Simulation summary

RPBE on r2SCAN geometries gives vacancy-assisted potassium migration in cubic Nb (Im-3m) (replacing niobium, with a niobium-site vacancy as its partner) (remark: not checked against measurements) a migration barrier in all three dimensions of 1.34 eV, a maximum saddle-point energy of the dopant-moving jumps, with the lowest dopant–vacancy pair as zero of 1.34 eV and an E_b(solute–vacancy), with E_b > 0 for attraction of 1.47 eV.